Relaxed structures from a DFT study of the reaction Ti-O + CH3OH → Ti-OCH3 + H-O of one molecule with one Ti-O bond in amorphous TiO2

They can include metastable forms, forms that only their symmetry keeps from distorting, and reference structures, such as a clean host or a free molecule. Many lattices were held, and may come from another functional. Learned potentials proposed many of the starting structures, and made any amorphous part.

A cell of the film with the gas or its products, at a minimum along the reaction's path (1 C, 4 H, 73 O and 36 Ti atoms), relaxed in r2SCAN+rVV10:
114
Lattice="10.7919 -0.0655 -0.2693 -0.0672 10.9667 -0.2822 -0.2748 -0.2858 10.7165" pbc="T T T"
O 9.671 9.426 -0.263
O 10.59 1.385 -0.161
O 10.656 4.055 -0.222
O 7.026 10.278 -0.105
O 8.34 5.369 0.031
Ti 3.19 10.055 0.005
Ti 7.247 3.337 0.094
O 1.202 6.518 0.05
O 1.558 10.676 0.092
Ti 6.578 6.593 0.187
O 2.723 2.558 0.367
Ti 4.199 3.612 0.442
O 5.968 4.822 0.415
Ti 10.637 10.715 0.532
Ti 0.977 2.827 0.733
O 4.302 0.537 0.768
O 6.822 1.617 0.865
O 5.474 7.778 0.98
O 3.238 6.566 1.371
O 10.289 6.149 1.496
O 9.183 0.606 1.72
O 8.155 3.487 1.734
O 3.26 9.306 1.699
O 1.753 4.362 1.943
O 7.647 6.891 1.856
Ti 7.421 -0.053 2.002
Ti 8.743 5.309 2.044
Ti 1.529 6.265 2.03
O 4.623 3.568 2.251
O 0.464 2.304 2.484
Ti 4.952 8.606 2.522
O 0.441 10.096 2.481
O 5.84 10.114 2.478
Ti 9.157 2.188 2.901
O 8.323 9.516 2.881
O 9.931 4.038 3.103
O 1.488 7.756 3.106
O 7.397 1.346 3.252
Ti 2.212 9.562 3.331
Ti 1.143 3.792 3.618
Ti 7.861 7.69 3.644
Ti 10.029 9.852 3.689
O 8.395 5.811 3.901
O 5.925 7.567 3.864
O 9.86 7.966 3.933
Ti 4.525 3.815 3.983
O 1.045 5.62 3.977
O 10.057 0.85 4.056
O 3.928 5.616 4.133
O 3.725 8.634 4.077
O 2.888 0.265 4.154
O 2.725 3.119 4.471
O 4.981 2.013 4.673
O 8.598 2.727 4.752
O 1.041 9.427 4.85
O 6.139 4.291 4.862
Ti 0.728 7.333 4.908
Ti 6.813 1.701 5.03
Ti 9.492 4.591 4.961
Ti 4.254 7.061 5.081
Ti 3.133 1.45 5.413
O 0.252 3.449 5.447
O 7.828 8.307 5.431
Ti 10.394 1.718 5.655
O 10.341 6.134 5.731
O 2.45 7.158 5.733
O 9.722 10.271 5.676
O 7.08 0.1 5.79
O 1.356 1.08 6.275
Ti 8.028 9.773 6.447
O 8.497 4.657 6.486
Ti 6.615 4.597 6.594
O 6.62 2.595 6.724
O 4.907 5.85 6.665
O 4.188 0.783 6.818
O 4.385 8.209 6.942
Ti 0.765 10.219 6.864
O 9.42 1.903 7.137
Ti 9.103 6.718 7.114
O 0.623 8.244 7.1
O 7.189 6.424 7.209
O 2.59 9.826 7.335
O 3.681 3.245 7.366
H 1.418 3.585 7.436
Ti 2.349 7.905 7.549
Ti 4.582 10.12 7.508
O 8.879 8.436 7.747
O 6.429 9.17 7.716
Ti 5.241 2.273 7.91
H -0.231 3.986 7.99
Ti 5.813 7.351 7.985
Ti 3.987 4.909 8.116
O 2.536 6.108 8.158
C 0.774 3.711 8.3
O 5.8 4.153 8.315
O 0.168 0.007 8.528
O 5.811 0.586 8.524
O 8.364 -0.187 8.588
H 1.257 1.779 8.637
O 9.755 6.032 8.576
Ti 9.42 1.264 8.835
O 0.695 2.468 9.035
H 1.179 4.468 8.955
O 4.856 6.449 9.309
Ti 7.946 9.146 9.347
O 4.322 9.836 9.26
O 8.063 2.445 9.535
O 7.107 7.475 9.59
O 2.536 8.153 9.599
O 5.033 2.355 9.964
O 3.266 4.569 9.96
Ti 9.895 5.436 10.307
Ti 2.707 6.433 10.281
Ti 5.455 0.385 10.405

A cell of the film after the reaction (1 C, 4 H, 73 O and 36 Ti atoms), relaxed in r2SCAN+rVV10:
114
Lattice="10.7919 -0.0655 -0.2693 -0.0672 10.9667 -0.2822 -0.2748 -0.2858 10.7165" pbc="T T T"
Ti 10.16 5.82 -0.397
O 9.656 9.403 -0.242
O 10.489 1.316 -0.13
O 7.02 10.317 -0.104
O 10.547 4.166 -0.037
O 8.32 5.47 0.033
O 1.209 6.543 0.035
Ti 3.201 10.079 -0.017
O 1.536 10.679 -0.02
Ti 7.228 3.396 0.109
Ti 6.582 6.632 0.182
O 2.684 2.596 0.306
Ti 4.161 3.617 0.418
O 5.965 4.851 0.399
Ti 0.903 2.84 0.566
Ti 10.609 10.695 0.555
O 4.289 0.575 0.759
O 6.837 1.66 0.844
O 5.467 7.821 0.965
O 3.242 6.593 1.355
O 10.28 6.281 1.514
O 8.155 3.539 1.723
O 3.269 9.34 1.675
O 9.184 0.576 1.764
O 1.779 4.381 1.904
O 7.622 6.924 1.878
Ti 7.417 -0.026 2.006
Ti 8.76 5.37 2.036
Ti 1.525 6.286 2.02
O 4.635 3.559 2.217
O 0.407 2.34 2.427
Ti 4.971 8.623 2.521
O 0.466 10.112 2.479
O 5.844 10.139 2.493
Ti 9.172 2.226 2.89
O 8.326 9.535 2.904
O 9.941 4.077 3.088
O 1.513 7.781 3.095
O 7.395 1.387 3.234
Ti 2.249 9.575 3.312
Ti 1.147 3.776 3.528
Ti 7.884 7.714 3.677
Ti 10.03 9.883 3.679
Ti 4.533 3.821 3.946
O 1.047 5.636 3.942
O 8.424 5.849 3.901
O 5.926 7.587 3.882
O 9.893 8.005 3.936
O 2.933 0.279 4.127
O 10.074 0.881 4.068
O 3.94 5.628 4.091
O 3.737 8.651 4.063
O 2.738 3.116 4.407
O 5.007 2.038 4.66
O 8.612 2.765 4.727
O 6.142 4.321 4.844
O 1.081 9.461 4.843
Ti 0.756 7.318 4.884
Ti 6.856 1.732 5.025
Ti 9.533 4.611 4.952
Ti 4.288 7.052 5.053
Ti 3.18 1.472 5.377
O 0.288 3.478 5.435
O 7.858 8.333 5.444
Ti 10.467 1.747 5.648
O 10.36 6.154 5.727
O 2.477 7.164 5.708
O 9.772 10.275 5.69
O 7.138 0.133 5.783
O 1.398 1.05 6.229
O 8.5 4.686 6.458
Ti 8.083 9.82 6.468
Ti 6.618 4.621 6.57
O 4.898 5.875 6.641
O 6.637 2.625 6.716
Ti 0.868 10.185 6.742
O 4.228 0.791 6.795
O 4.37 8.238 6.955
O 9.436 1.853 7.094
Ti 9.095 6.725 7.1
O 0.666 8.262 7.052
O 7.18 6.439 7.205
O 3.698 3.263 7.306
O 2.589 9.867 7.32
Ti 2.388 7.882 7.532
Ti 4.628 10.153 7.501
H 1.429 3.26 7.685
O 6.426 9.201 7.692
O 8.882 8.441 7.754
Ti 5.25 2.3 7.894
H -0.179 3.992 7.993
Ti 5.814 7.375 7.987
Ti 3.975 4.915 8.083
O 2.502 6.106 8.133
O 5.784 4.18 8.295
O 5.839 0.619 8.525
C 0.713 3.561 8.453
O 8.391 -0.176 8.588
O 0.215 -0.093 8.574
O 9.755 6.038 8.553
Ti 9.393 1.406 8.849
H 1.185 4.332 9.061
O 4.321 9.881 9.249
O 0.379 2.444 9.254
O 4.836 6.473 9.289
Ti 7.951 9.203 9.332
H 0.772 -0.172 9.385
O 8.046 2.539 9.496
O 7.074 7.523 9.575
O 2.559 8.171 9.572
O 5.02 2.382 9.947
O 3.273 4.594 9.933
Ti 2.722 6.449 10.272
Ti 5.454 0.428 10.401

A cell of the film with the gas or its products, at a minimum along the reaction's path (1 C, 4 H, 73 O and 36 Ti atoms), relaxed in r2SCAN+rVV10:
114
Lattice="10.7919 -0.0655 -0.2693 -0.0672 10.9667 -0.2822 -0.2748 -0.2858 10.7165" pbc="T T T"
O 10.479 1.569 -0.271
O 9.651 9.592 -0.336
O 8.388 5.336 -0.055
O 7 10.378 -0.148
O 1.263 6.527 -0.038
Ti 3.153 10.233 -0.009
O 2.625 2.663 0.068
Ti 7.19 3.446 0.141
O 1.518 10.917 0.102
Ti 6.587 6.688 0.167
Ti 4.116 3.7 0.414
O 5.975 4.937 0.475
Ti 10.595 10.868 0.491
Ti 0.971 2.908 0.681
O 4.251 0.732 0.753
O 6.789 1.663 0.897
O 5.51 7.864 0.993
O 10.346 6.083 1.342
O 3.293 6.563 1.331
O 3.258 9.389 1.628
O 9.167 0.717 1.703
O 8.175 3.538 1.717
O 7.744 6.99 1.743
O 1.75 4.368 1.82
Ti 8.783 5.37 1.943
Ti 1.583 6.303 1.9
Ti 7.368 0.093 1.964
O 4.514 3.64 2.225
O 0.486 2.334 2.432
O 0.38 10.175 2.434
O 5.793 10.26 2.427
Ti 4.943 8.724 2.498
Ti 9.177 2.261 2.913
O 1.461 7.826 2.939
O 8.288 9.629 2.889
O 9.965 4.1 3.044
Ti 2.143 9.663 3.236
O 7.413 1.454 3.269
Ti 1.161 3.823 3.545
Ti 7.843 7.787 3.549
Ti 10.002 9.948 3.666
O 2.819 0.403 3.847
O 8.411 5.876 3.798
O 6 7.727 3.78
O 9.884 8.048 3.797
O 1.097 5.67 3.858
Ti 4.505 3.934 3.966
O 3.682 8.699 4.02
O 10.079 0.955 4.058
O 3.898 5.728 4.133
O 2.727 3.225 4.483
O 4.999 2.127 4.683
Ti 0.716 7.386 4.704
O 8.624 2.843 4.753
O 6.122 4.442 4.805
O 1.056 9.476 4.797
Ti 9.491 4.707 4.881
Ti 6.853 1.826 5.036
Ti 4.057 7.186 5.124
Ti 3.238 1.355 5.263
O 0.277 3.515 5.357
O 7.958 8.319 5.405
O 10.359 6.257 5.624
Ti 10.463 1.82 5.669
O 9.722 10.369 5.654
O 7.142 0.232 5.781
O 2.326 7.266 5.758
H 2.217 3.901 6.125
O 1.398 1.122 6.183
O 4.159 0.201 6.274
O 8.49 4.875 6.396
Ti 8.026 9.824 6.394
Ti 6.61 4.787 6.524
O 4.824 5.919 6.645
O 6.777 2.811 6.683
O 2.154 4.498 6.898
Ti 0.729 10.361 6.903
Ti 9.091 6.869 7.002
O 4.277 8.262 6.959
O 7.144 6.593 7.137
O 9.568 2.179 7.209
O 0.532 8.421 7.23
O 4.042 3.03 7.414
O 2.507 9.954 7.519
Ti 4.508 10.154 7.471
H 0.199 4.261 7.584
Ti 2.237 8.056 7.643
O 8.833 8.565 7.734
O 6.357 9.244 7.661
H 1.318 2.884 7.932
C 1.208 3.969 7.859
Ti 3.898 4.914 8.008
Ti 5.752 7.437 7.978
Ti 5.634 2.555 8.098
O 5.853 4.444 8.331
O 2.567 6.327 8.275
O 5.555 0.717 8.445
O 8.244 -0.074 8.493
O 0.078 0.246 8.482
O 9.735 6.154 8.482
Ti 9.266 1.368 8.788
H 1.44 4.408 8.817
O 4.807 6.603 9.342
Ti 7.893 9.239 9.314
O 4.324 9.889 9.338
O 7.723 2.495 9.374
O 7.102 7.556 9.55
O 2.43 8.311 9.673
O 3.342 4.646 9.867
O 5.084 2.503 10.073
Ti 9.961 5.416 10.137
Ti 2.812 6.591 10.218
O -0.25 3.813 10.316
Ti 5.39 0.467 10.373

A cell of the film after the reaction (1 C, 4 H, 73 O and 36 Ti atoms), relaxed in r2SCAN+rVV10:
114
Lattice="10.7919 -0.0655 -0.2693 -0.0672 10.9667 -0.2822 -0.2748 -0.2858 10.7165" pbc="T T T"
O 9.652 9.601 -0.353
O 10.425 1.616 -0.275
O 7.008 10.419 -0.165
O 8.346 5.392 -0.078
O 1.164 6.618 0
Ti 3.126 10.295 -0.026
O 2.564 2.723 0.057
Ti 7.161 3.432 0.108
Ti 6.573 6.71 0.179
Ti 4.096 3.719 0.334
O 1.558 0.031 0.358
O 5.963 4.913 0.368
O 4.223 0.791 0.747
Ti 0.93 2.956 0.724
Ti 10.652 -0.074 0.761
O 6.759 1.702 0.868
O 5.443 7.847 0.977
O 10.277 6.15 1.365
O 3.181 6.702 1.385
O 8.219 3.536 1.644
O 3.227 9.45 1.605
O 9.172 0.72 1.705
O 7.669 6.986 1.75
O 1.691 4.426 1.847
Ti 7.364 0.109 1.944
Ti 8.75 5.376 1.947
Ti 1.48 6.361 1.975
O 4.492 3.685 2.14
O 0.36 10.195 2.412
O 5.78 10.281 2.381
O 0.47 2.356 2.462
Ti 4.905 8.752 2.472
Ti 9.214 2.291 2.897
O 8.253 9.644 2.886
O 9.956 4.137 3.038
O 1.39 7.876 2.993
O 7.436 1.482 3.223
Ti 2.137 9.747 3.231
Ti 1.2 3.865 3.598
Ti 7.82 7.815 3.565
Ti 9.983 9.987 3.646
O 8.398 5.91 3.78
O 5.955 7.765 3.775
O 9.844 8.101 3.844
O 2.79 0.442 3.858
Ti 4.46 3.928 3.886
O 1.064 5.716 3.898
O 3.645 8.714 3.969
O 10.085 0.98 4.095
O 3.878 5.746 4.07
O 2.775 3.205 4.389
O 5.066 2.091 4.57
O 8.643 2.875 4.716
O 6.059 4.477 4.773
Ti 0.697 7.46 4.766
O 1.037 9.551 4.799
Ti 9.494 4.745 4.863
Ti 6.915 1.818 4.985
Ti 4.057 7.194 5.055
Ti 3.449 1.302 5.316
O 0.311 3.6 5.384
O 7.897 8.252 5.434
O 10.332 6.287 5.646
O 7.194 0.237 5.748
Ti 10.527 1.899 5.67
O 2.339 7.293 5.748
O 9.695 10.326 5.656
O 4.321 -0.108 6.018
O 1.402 1.134 6.187
O 8.418 4.901 6.319
Ti 8.03 9.803 6.379
Ti 6.52 4.793 6.473
O 6.811 2.824 6.618
O 4.823 6.045 6.588
Ti 0.74 10.42 6.838
Ti 9.03 6.832 6.998
O 4.22 8.304 7.011
O 4.09 2.17 7.102
O 0.548 8.489 7.143
O 9.581 2.239 7.193
H 3.405 2.903 7.273
O 7.113 6.506 7.268
O 2.612 4.057 7.429
Ti 4.494 10.164 7.41
H 0.586 4.411 7.538
O 2.502 10.066 7.501
Ti 2.228 8.138 7.64
O 6.359 9.252 7.623
O 8.818 8.534 7.738
H 1.145 2.757 8.008
C 1.353 3.829 8.045
Ti 5.757 7.501 7.969
Ti 5.788 2.407 8.064
O 5.519 4.285 8.112
Ti 3.838 5.252 8.076
O 2.366 6.395 8.268
O 5.674 0.614 8.412
O 9.734 6.118 8.45
O 8.265 -0.083 8.461
O 0.063 0.291 8.458
Ti 9.339 1.331 8.731
H 1.411 4.134 9.081
O 7.578 2.519 9.251
O 4.746 6.65 9.28
Ti 7.901 9.264 9.306
O 4.3 9.928 9.344
O 7.047 7.607 9.583
O 2.38 8.381 9.657
O 5.013 2.471 9.96
O 3.275 4.785 9.964
O 10.466 3.794 10.122
Ti 9.895 5.459 10.139
Ti 2.659 6.658 10.301
Ti 5.352 0.473 10.355

A cell of the film after the gas was taken out (72 O and 36 Ti atoms), relaxed in r2SCAN+rVV10:
108
Lattice="10.7919 -0.0655 -0.2693 -0.0672 10.9667 -0.2822 -0.2748 -0.2858 10.7165" pbc="T T T"
O 10.59 1.541 -0.251
O 9.617 9.587 -0.329
O 7.012 10.411 -0.156
Ti 3.166 10.117 -0.088
O 8.359 5.326 -0.046
O 1.154 6.583 -0.025
O 1.507 10.727 0.002
Ti 7.209 3.44 0.134
O 2.659 2.634 0.186
Ti 6.579 6.684 0.192
Ti 4.141 3.706 0.425
O 5.939 4.941 0.45
Ti 10.627 10.836 0.463
O 4.212 0.656 0.679
Ti 0.998 2.953 0.73
O 6.734 1.679 0.924
O 5.487 7.857 0.978
O 3.218 6.617 1.272
O 10.315 6.049 1.364
O 3.261 9.377 1.602
O 9.19 0.726 1.716
O 8.182 3.536 1.73
O 7.709 6.968 1.767
O 1.76 4.427 1.865
Ti 1.513 6.35 1.94
Ti 7.379 0.14 1.956
Ti 8.757 5.355 1.99
O 4.56 3.626 2.223
O 0.397 10.195 2.412
O 5.807 10.283 2.405
O 0.494 2.391 2.465
Ti 4.952 8.752 2.48
O 8.285 9.644 2.902
Ti 9.22 2.248 2.956
O 1.451 7.858 2.975
O 9.955 4.094 3.115
Ti 2.164 9.677 3.223
O 7.447 1.473 3.296
Ti 1.181 3.887 3.597
Ti 7.864 7.804 3.589
Ti 10 9.997 3.641
O 8.421 5.901 3.828
O 5.966 7.737 3.801
O 9.879 8.09 3.821
O 2.818 0.422 3.858
O 1.065 5.724 3.882
Ti 4.525 3.917 3.962
O 3.697 8.734 3.994
O 10.152 0.993 4.104
O 3.96 5.733 4.077
O 2.749 3.228 4.422
O 5.004 2.125 4.686
O 8.683 2.817 4.841
O 6.159 4.401 4.821
Ti 0.708 7.452 4.797
O 1.064 9.533 4.782
Ti 9.51 4.718 4.93
Ti 4.181 7.191 5.043
Ti 6.853 1.826 5.056
Ti 3.189 1.41 5.26
O 7.923 8.3 5.42
O 0.342 3.634 5.481
O 10.339 6.278 5.646
O 9.705 10.336 5.645
Ti 10.511 1.941 5.728
O 2.408 7.256 5.672
O 7.128 0.223 5.782
O 1.404 1.142 6.21
O 4.131 0.313 6.332
O 8.481 4.859 6.426
Ti 8.036 9.834 6.396
Ti 6.615 4.752 6.546
O 4.864 5.913 6.619
O 6.7 2.765 6.73
O 4.307 8.258 6.906
Ti 0.747 10.359 6.852
Ti 9.077 6.859 7.028
O 0.567 8.36 7.049
O 7.143 6.568 7.183
O 9.714 2.258 7.316
O 3.842 3.22 7.382
Ti 4.504 10.149 7.439
Ti 2.263 7.984 7.53
O 2.51 9.895 7.479
O 6.374 9.26 7.641
O 8.849 8.557 7.74
Ti 5.403 2.555 8.029
Ti 5.759 7.453 7.973
Ti 3.943 5.018 8.068
O 2.459 6.127 8.072
O 5.523 0.728 8.445
O 5.856 4.367 8.356
O 8.268 -0.062 8.48
O 0.087 0.165 8.47
O 9.723 6.14 8.497
Ti 9.343 1.353 8.826
O 4.751 6.538 9.259
Ti 7.881 9.257 9.3
O 4.363 9.822 9.29
O 7.875 2.457 9.499
O 2.463 8.19 9.533
O 7.037 7.585 9.561
O 3.241 4.619 9.886
O 5.072 2.495 10.037
Ti 9.913 5.374 10.136
Ti 2.652 6.469 10.193
O -0.197 3.816 10.301
Ti 5.382 0.453 10.36

A cell of the film with the gas or its products, at a minimum along the reaction's path (1 C, 4 H, 73 O and 36 Ti atoms), relaxed in r2SCAN+rVV10:
114
Lattice="10.7919 -0.0655 -0.2693 -0.0672 10.9667 -0.2822 -0.2748 -0.2858 10.7165" pbc="T T T"
Ti 10.445 5.816 -0.338
O 10.642 1.5 -0.229
O 9.621 9.567 -0.208
Ti 7.46 3.727 -0.133
Ti 3.405 6.803 -0.112
O 6.988 10.605 -0.055
O 0.066 4.195 -0.027
O 8.432 5.511 -0.011
Ti 3.168 10.098 0.096
Ti 6.614 6.681 0.221
O 1.541 10.727 0.16
O 1.417 6.563 0.285
O 6.198 2.452 0.411
Ti 4.366 3.48 0.446
O 6.017 4.955 0.386
O 2.69 2.652 0.618
O 5.127 7.66 0.768
Ti 10.659 -0.094 0.862
Ti 0.974 2.884 0.942
O 4.391 0.47 0.973
O 8.249 3.518 1.55
O 10.281 6.174 1.582
O 9.067 0.655 1.7
O 3.143 9.222 1.741
O 3.327 6.568 1.799
O 7.532 6.991 1.857
Ti 7.287 10.699 1.875
Ti 8.728 5.374 2.044
O 1.605 4.37 2.137
Ti 1.572 6.266 2.211
O 4.577 3.711 2.303
O 5.819 9.686 2.417
O 0.384 10.172 2.547
O 0.322 2.27 2.6
Ti 4.78 8.268 2.56
Ti 9.011 2.202 2.853
O 8.302 9.509 2.944
O 7.127 1.265 3.07
O 9.815 4.088 3.144
O 1.344 7.759 3.245
Ti 2.155 9.53 3.342
Ti 0.993 3.802 3.797
Ti 7.756 7.702 3.78
Ti 10.014 9.858 3.774
O 8.262 5.845 3.906
O 5.768 7.351 3.916
Ti 4.433 3.83 4.048
O 9.758 7.98 4.019
O 2.879 0.208 4.103
O 3.643 8.558 4.12
O 9.819 0.875 4.156
O 0.962 5.613 4.182
O 3.724 5.561 4.356
O 8.235 2.831 4.52
O 2.59 3.07 4.506
O 4.876 2.005 4.622
O 0.98 9.428 4.931
Ti 6.692 1.716 4.999
O 6.013 4.332 4.951
Ti 9.287 4.565 5.001
Ti 0.62 7.326 5.045
Ti 4.163 7.015 5.218
Ti 3.038 1.408 5.362
O -0.004 3.391 5.524
O 7.643 8.387 5.469
O 6.925 0.034 5.688
O 9.67 10.177 5.716
Ti 10.293 1.593 5.795
O 10.135 6.15 5.783
O 2.353 7.186 5.864
O 1.306 0.989 6.175
Ti 7.914 9.93 6.469
O 8.434 4.397 6.578
O 6.467 2.54 6.672
Ti 6.56 4.486 6.691
O 4.062 0.76 6.811
O 4.981 5.887 6.777
O 8.895 1.503 6.886
Ti 0.754 10.191 6.873
O 4.322 8.201 7.047
O 3.728 3.443 7.153
O 0.535 8.215 7.227
H 1.552 3.635 7.317
O 7.288 6.345 7.342
Ti 9.137 6.812 7.275
O 2.505 9.784 7.39
Ti 4.535 10.147 7.531
Ti 2.291 7.858 7.693
O 6.366 9.205 7.732
H 10.089 3.673 7.774
O 8.83 8.499 7.828
Ti 5.015 2.214 7.899
Ti 5.853 7.353 7.974
O -0.166 2.929 8.167
Ti 3.969 4.936 8.207
C 1.237 3.239 8.277
O 2.531 6.072 8.251
O 0.128 0.249 8.394
O 5.824 0.592 8.481
H 1.744 2.3 8.499
O 5.8 3.997 8.482
O 8.302 -0.167 8.633
O 9.928 5.997 8.629
Ti 9.391 1.298 8.721
H 1.401 3.962 9.071
O 4.895 6.447 9.278
O 4.154 10.043 9.274
O 8.189 2.558 9.391
Ti 7.898 9.276 9.412
O 4.151 2.062 9.554
O 7.048 7.625 9.65
O 2.646 8.113 9.742
O 3.38 4.631 10.151
Ti 5.313 0.537 10.377

A cell of the film with the gas or its products, at a minimum along the reaction's path (1 C, 4 H, 73 O and 36 Ti atoms), relaxed in r2SCAN+rVV10:
114
Lattice="10.7919 -0.0655 -0.2693 -0.0672 10.9667 -0.2822 -0.2748 -0.2858 10.7165" pbc="T T T"
Ti 10.398 5.872 -0.335
O 9.598 9.546 -0.29
O 10.692 4.167 -0.204
Ti 3.405 6.807 -0.17
O 10.596 1.431 -0.147
Ti 7.468 3.717 -0.145
O 6.999 10.626 -0.103
O 8.375 5.531 -0.025
Ti 3.175 10.092 0.08
O 1.388 6.559 0.228
Ti 6.586 6.674 0.167
O 1.551 10.72 0.154
O 5.973 4.962 0.328
O 6.161 2.464 0.36
Ti 4.357 3.484 0.389
O 2.72 2.625 0.646
Ti 10.592 10.797 0.565
O 5.113 7.682 0.723
Ti 0.977 2.894 0.794
O 4.417 0.449 0.957
O 8.185 3.526 1.562
O 10.238 6.249 1.562
O 9.06 0.631 1.672
O 3.31 6.588 1.741
O 3.153 9.242 1.737
O 7.488 6.985 1.838
Ti 7.29 10.714 1.834
O 1.621 4.399 2.029
Ti 8.708 5.382 2.024
Ti 1.553 6.289 2.157
O 4.597 3.717 2.251
O 5.849 9.669 2.407
O 0.316 2.323 2.51
Ti 4.78 8.267 2.523
O 0.379 10.13 2.513
Ti 9.017 2.192 2.796
O 8.326 9.499 2.874
O 7.139 1.298 3.034
O 9.801 4.093 3.097
O 1.347 7.78 3.21
Ti 2.177 9.53 3.346
Ti 1.007 3.801 3.661
Ti 7.759 7.716 3.7
Ti 10.027 9.858 3.749
O 8.292 5.864 3.877
O 5.74 7.32 3.873
O 9.859 0.835 4.044
Ti 4.422 3.824 3.979
O 2.818 0.245 4.114
O 0.935 5.631 4.083
O 9.731 7.991 4.056
O 3.651 8.577 4.105
O 3.719 5.55 4.301
O 2.588 3.074 4.412
O 4.856 2.013 4.605
O 8.372 2.751 4.584
O 6.041 4.277 4.877
O 0.958 9.44 4.905
Ti 6.71 1.792 4.959
Ti 9.368 4.601 4.964
Ti 0.636 7.327 4.997
Ti 4.175 6.992 5.171
Ti 3.047 1.454 5.346
O 0.091 3.429 5.444
O 7.558 8.412 5.383
Ti 10.356 1.654 5.633
O 7.054 0.165 5.687
O 9.646 10.294 5.716
O 10.205 6.132 5.777
O 2.35 7.181 5.816
O 1.284 1.051 6.238
Ti 7.904 9.883 6.415
O 8.407 4.537 6.484
Ti 6.539 4.507 6.625
O 6.51 2.559 6.665
O 4.934 5.858 6.714
O 4.074 0.753 6.765
Ti 0.716 10.174 6.893
O 4.315 8.2 7.004
O 9.432 1.937 7.113
O 3.62 3.382 7.136
Ti 9.083 6.762 7.215
O 0.539 8.221 7.192
O 7.213 6.362 7.31
O 2.51 9.79 7.332
H 1.363 3.593 7.425
Ti 4.515 10.148 7.496
Ti 2.291 7.872 7.64
O 8.777 8.484 7.723
O 6.343 9.228 7.693
Ti 5.004 2.203 7.859
Ti 5.813 7.366 7.956
H -0.233 4.001 8.104
Ti 3.923 4.895 8.149
O 2.538 6.103 8.21
C 0.794 3.738 8.339
O 5.815 0.603 8.448
O 5.734 4.003 8.411
O 8.326 -0.124 8.513
O 0.146 0.007 8.56
O 9.823 6.125 8.657
Ti 9.501 1.26 8.799
H 1.478 1.902 8.807
H 1.252 4.507 8.949
O 0.765 2.499 9.095
O 4.869 6.433 9.245
O 4.138 10.054 9.24
Ti 7.884 9.3 9.32
O 4.109 2.046 9.502
O 8.2 2.487 9.461
O 7.011 7.661 9.608
O 2.64 8.12 9.72
O 3.33 4.61 10.082
Ti 5.311 0.537 10.343

A cell of the film after the reaction (1 C, 4 H, 73 O and 36 Ti atoms), relaxed in r2SCAN+rVV10:
114
Lattice="10.7919 -0.0655 -0.2693 -0.0672 10.9667 -0.2822 -0.2748 -0.2858 10.7165" pbc="T T T"
Ti 10.414 5.895 -0.304
O 9.639 9.481 -0.233
O 10.493 1.366 -0.056
Ti 7.462 3.74 -0.07
Ti 3.436 6.791 -0.143
O 7.036 10.608 -0.055
O 10.603 4.196 -0.049
O 8.392 5.561 0.012
Ti 3.192 10.103 0.104
O 1.416 6.534 0.243
Ti 6.64 6.686 0.196
O 1.566 10.744 0.216
O 6.042 4.917 0.337
O 6.226 2.425 0.381
Ti 4.353 3.438 0.411
Ti 10.61 10.733 0.642
O 2.741 2.614 0.67
Ti 0.969 2.867 0.68
O 5.141 7.65 0.755
O 4.441 0.448 0.974
O 8.23 3.511 1.572
O 10.26 6.305 1.6
O 9.086 0.567 1.757
O 3.336 6.572 1.767
O 3.19 9.232 1.752
O 7.505 6.978 1.874
Ti 7.312 10.7 1.892
O 1.645 4.368 2.007
Ti 8.762 5.391 2.051
Ti 1.58 6.262 2.175
O 4.659 3.68 2.273
O 5.866 9.651 2.442
O 0.31 2.305 2.506
Ti 4.813 8.238 2.552
O 0.411 10.098 2.577
Ti 9.08 2.16 2.843
O 8.338 9.481 2.952
O 7.176 1.288 3.092
O 9.839 4.085 3.114
O 1.393 7.762 3.223
Ti 2.221 9.509 3.364
Ti 1.045 3.743 3.615
Ti 7.782 7.698 3.764
Ti 10.047 9.822 3.811
O 8.334 5.848 3.904
O 5.778 7.305 3.917
Ti 4.461 3.788 3.994
O 2.889 0.21 4.144
O 9.903 0.824 4.1
O 0.986 5.602 4.071
O 9.784 7.964 4.082
O 3.682 8.542 4.125
O 3.772 5.516 4.315
O 2.635 3.024 4.383
O 8.43 2.748 4.624
O 4.922 1.996 4.665
O 6.084 4.25 4.912
O 1.015 9.405 4.942
Ti 6.774 1.781 5.016
Ti 9.425 4.582 4.984
Ti 0.691 7.274 4.994
Ti 4.208 6.958 5.199
Ti 3.095 1.431 5.369
O 7.616 8.374 5.441
O 0.162 3.431 5.461
O 7.122 0.154 5.742
Ti 10.444 1.665 5.661
O 10.261 6.107 5.796
O 2.391 7.136 5.848
O 9.705 10.235 5.756
O 1.348 1 6.243
O 8.443 4.563 6.506
Ti 7.973 9.871 6.482
Ti 6.558 4.513 6.645
O 6.613 2.552 6.75
O 4.945 5.833 6.743
O 4.13 0.728 6.789
Ti 0.817 10.105 6.866
O 4.349 8.176 7.042
O 9.518 1.884 7.144
O 3.667 3.364 7.121
Ti 9.096 6.696 7.225
O 0.605 8.205 7.233
O 2.57 9.766 7.332
O 7.215 6.333 7.355
Ti 4.576 10.132 7.524
H 1.502 3.299 7.708
Ti 2.346 7.829 7.683
O 6.378 9.211 7.722
O 8.806 8.421 7.767
Ti 5.014 2.186 7.885
Ti 5.839 7.354 8.003
H -0.099 3.976 8.13
Ti 3.945 4.863 8.172
O 2.546 6.063 8.258
H 7.817 2.566 8.355
O 5.746 3.993 8.431
O 8.407 -0.171 8.547
O 5.867 0.592 8.482
C 0.837 3.578 8.529
O 0.228 -0.126 8.619
O 9.844 6.07 8.66
Ti 9.85 1.138 8.803
H 1.325 4.353 9.12
O 0.591 2.441 9.339
O 8.161 2.559 9.274
O 4.885 6.411 9.276
Ti 7.95 9.305 9.339
O 4.17 10.043 9.263
O 4.163 2.042 9.522
O 7.019 7.657 9.647
O 2.67 8.114 9.745
O 3.377 4.596 10.132
Ti 5.369 0.502 10.37
